Calculated properties

Task: estimate the HSE06 hybrid DFT result for InCdZn$_2$Ca$_2$Ba (space group R3m).
Answer: E$_{form}$ -0.29 eV per atom

Q: What does TM give for barium hexafluororhodate(IV) (space group R$\bar{3}$m) (remark: doubtful: it includes the strain energy of another functional's geometry)?
A: The E$_{form}$ is -2.58 eV per atom.

Task: estimate the HSE06 hybrid DFT result for HfY$_5$N$_6$ (space group C2/m).
Answer: E$_{form}$ -1.86 eV per atom

Q: What does r2SCAN meta-GGA give for HfPdNiAl (space group F-43m)?
A: The E$_{form}$ is -0.72 eV per atom.